Calculated properties

[PBE] cubic Sr4TeO3 in Pm-3m (remark: doubtful: the cell and its end members may not have kept one structure): enthalpy of mixing ΔH_mix from the Fm-3m end members SrO and SrTe = 567.7 meV/atom